First-principles data

r²SCAN with HSE06 band edges gives Cl on O's site in Pb6B10O21 (P-1) (site 2i at 0.45 0.78 0.47) (remark: further charges may be stable) a ZPL for capture of a valence-band hole (initial charge state 0) of 3.16 eV, a relaxation energy for hole capture in charge state 0 of 1.04 eV, a mean energy of the phonons coupled to hole capture by a centre of charge 0 of 43 meV, a classical barrier for nonradiative hole capture in charge state 0 of 1.07 eV, an emission peak energy for radiative hole capture in charge state 0 of 2.11 eV and a luminescence band width at 300 K for capture of a hole by the defect with charge 0 of 0.60 eV.
r²SCAN+rVV10 with HSE06 band edges predicts that a fluorine atom occupying an oxygen lattice site (F_O) in pyrophyllite dehydroxylate (Al2Si4O11) (site 1a at 0 0 0) (remark: further charges may be stable) has a ZPL for capture of a valence-band hole (initial charge state -1) of 4.76 eV, a relaxation energy for hole capture in charge state -1 of 1.81 eV, a mean energy of the phonons coupled to hole capture by a centre of charge -1 of 64 meV, a HR factor S, lower limit (h⁺ capture, charge state -1) of 28.1, a classical barrier for nonradiative hole capture in charge state -1 of 1.20 eV and an emission peak energy for radiative hole capture in charge state -1 of 2.95 eV.